At the HSE06 on r²SCAN+rVV10 geometries level, polar orthorhombic (Pca21) Hf0.5Zr0.5O2 with Ba on 6.25% of the cation sites and Ta on 12.5% of the cation sites (stress-free, one quasi-random Hf13Zr13Ta4Ba2O64 cell) (remark: not checked against measurements) shows a calculated electronic band gap (counting any defect levels) of 4.60 eV.